Simulation summary

With Boltzmann equation in r2SCAN+rVV10, we obtain for Li2MgHfS4 in I-4m2 an average frequency-normalised phonon linewidth at 300 K (Boltzmann transport, r2SCAN) of 13.90 %.
With Boltzmann equation in r2SCAN, we obtain for GeSi7O16 in P3121 an average frequency-normalised phonon linewidth at 300 K (Boltzmann transport, r2SCAN) of 1.85 %.